DFT results

r2SCAN+rVV10 predicts that PtTe5 in P2/m has a bulk elastic modulus of 41 GPa.

r2SCAN meta-GGA predicts that the (22-1) facet of Hf4ZrC4 in P-1, no. 2 has an E_surf of 1.98 J m-2.

derived from first-order quasi-harmonic phonons in HSE06 (with r2SCAN's k-mesh correction) gives CN in Pnnm, no. 58 a thermoelastic relaxation strength at room temperature (HSE06) of 1.29 parts per thousand.

HSE06 hybrid DFT gives Mn4Ta2O9 in P-3c1 a HSE06 BTE mean free path Λ50 at 50% thermal conductivity accumulation at room temperature of 29.3 nm and a fraction of the scattering of heat-carrying phonons arising from four-phonon (4ph) processes in an HSE06 Boltzmann transport calculation at room temperature of 9.5 %.

Boltzmann equation in r2SCAN+rVV10 predicts that Zn3BeTe4 in P-43m, no. 215 has a relative coherence contribution to the lattice thermal conductivity at room temperature (BTE, r2SCAN) of 0.91 %, a r2SCAN Boltzmann-transport lattice thermal conductivity anisotropy (highest/lowest direction) at room temperature of 1.00, a lattice contribution to the thermal conductivity along the least conducting axis at room temperature, calculated by solving the BTE with the r²SCAN functional of 16.46 W m-1 K-1, an average frequency-normalised phonon linewidth at room temperature (Boltzmann transport, r2SCAN) of 0.67 % and a mean phonon thermal conductivity κph at room temperature calculated using r2SCAN with van der Waals corrections of 16.5 W m-1 K-1.

r2SCAN with the coupling to phonons gives Ni7Sn8 in P2/m, no. 10 an electronic specific heat coefficient γ calculated with r2SCAN of 16.18 mJ/(mol K²).

r2SCAN meta-GGA predicts that YRhGa3Ge in Cmcm, no. 63 (spin-orbit: if heavy) has a line resistivity at 8 nm linewidth and 300 K (square cross-section, r2SCAN with any spin-orbit coupling correction) of 32.0 uOhm cm.

r2SCAN meta-GGA gives La6Pd13Zn4 in Im-3m a magnetic moment per atom of 0.00 μB per atom.

Eliashberg theory (on r2SCAN's linear response, with PBEsol's spin-orbit correction) gives Hf2MoAl3 in P63/mmc, no. 194 (spin-orbit: if heavy) an isotropic Eliashberg Tc of 1.7 K, an anisotropic Eliashberg Tc (r2SCAN, with any spin-orbit correction) of 2.0 K, an EPC constant λ of 0.53, an Allen-Dynes logarithmic average frequency ωln (r2SCAN, any SOC correction included) of 16.1 meV, a Sommerfeld coefficient γ (r2SCAN, SOC-corrected where applicable) of 19.24 mJ/(mol K²) and an intrinsic London penetration depth from r²SCAN, with any correction for spin-orbit coupling of 103 nm.

r2SCAN meta-GGA predicts that Ba2In7Ge in P4mm, no. 99 has a volume per atom of 29.5 Å³/atom.

r2SCAN meta-GGA gives Mg6Ge2Si in Immm, no. 71 a lattice thermal conductivity along the a axis at room temperature from the Boltzmann transport equation with r2SCAN of 7.11 W m-1 K-1, a κL along b at room temperature (r2SCAN, phonon BTE) of 6.81 W m-1 K-1, a lattice thermal conductivity along [001] at room temperature obtained by solving the BTE with r2SCAN force constants of 6.04 W m-1 K-1, a r2SCAN BTE mean free path Λ50 at 50% thermal conductivity accumulation at room temperature of 27.6 nm, a directionally averaged lattice thermal conductivity κl at room temperature for a monoisotopic composition (Peierls–Boltzmann equation, r2SCAN) of 6.97 W m-1 K-1 and a four-phonon contribution to the total scattering rate of heat-carrying phonons at room temperature (BTE, r2SCAN) of 5.5 %.

r2SCAN meta-GGA predicts that Mg3TcN4 in Pmn21, no. 31 has a current spin polarization P (majority minus minority) of 100 %, a minimum plasma energy ħω_p over all directions of 0.31 eV, a highest Drude plasma frequency along any direction of 0.62 eV, a resistivity–MFP product of 160.7 10⁻¹⁶ Ω m², a best-axis resistivity scaling figure of merit ρ0 × λ of 96.9 10⁻¹⁶ Ω m² and a ρ × λ (worst-case axis) of 341.7 10⁻¹⁶ Ω m².